Simulation summary

When Pb2Ga2S5 [Pbca] is calculated with r2SCAN+rVV10, the total magnetic moment per atom is 0.00 μB per atom.